Q: What does DFT-PBEsol give for B substituting for Ge in orthorhombic MgGeN2 [Pna21] (1 in 8) (remark: doubtful: the cell isn't fully relaxed)?
A: The net magnetic moment of the simulation cell (spin only) is 1 Bohr magnetons and the maximum local spin moment is 0.221 Bohr magnetons.

Task: estimate the DFT-r2SCAN result for the point defect Sb_S in Fr2MgS2 [Ibam] (1-in-12 replacement).
Answer: net magnetic moment of the simulation cell (spin only) 1 Bohr magnetons and maximum local spin moment 0.414 Bohr magnetons

Task: estimate the DFT-PBEsol result for the point defect Pt_Ge in Sr2GeO4 [P21/c] (1-in-4 replacement).
Answer: net magnetic moment of the simulation cell (spin only) 2 Bohr magnetons and maximum local spin moment 0.706 Bohr magnetons

Task: estimate the r2SCAN+rVV10 result for the point defect La_Zr⁰ in La2ZrTiO7 [Imma] (calculated in a cell of 44 atoms).
Answer: net magnetic moment of the simulation cell (spin only) 1 Bohr magnetons and maximum local spin moment 0.202 Bohr magnetons

Q: What does DFT-r2SCAN give for the point defect Ba_Fr in FrK2F3 [P-3m1] (1-in-9 replacement) (remark: doubtful)?
A: The net magnetic moment of the simulation cell (spin only) is 0.500 Bohr magnetons and the maximum local spin moment is 0.020 Bohr magnetons.

Q: What does PBEsol+SOC give for the point defect V_Sn⁰ in SnGeSi4N8 [I-4] (calculated in a cell of 56 atoms)?
A: The net magnetic moment of the simulation cell (spin only) is 4 Bohr magnetons, the maximum local spin moment is 0.457 Bohr magnetons and the largest orbital moment magnitude on any atom is 0.002 Bohr magnetons.

Task: estimate the DFT-r2SCAN result for the point defect C_N (site 2 of 4) in Ga6AlN7 [I-4m2] (dopant: C, 14.3%) (remark: doubtful).
Answer: net magnetic moment of the simulation cell (spin only) 0.429 Bohr magnetons and maximum local spin moment 0.285 Bohr magnetons

Q: What does TASK give for P substituting for O in KO2Cl [Cmcm] (6.25% P)?
A: The net magnetic moment of the simulation cell (spin only) is 1 Bohr magnetons and the maximum local spin moment is 0.366 Bohr magnetons.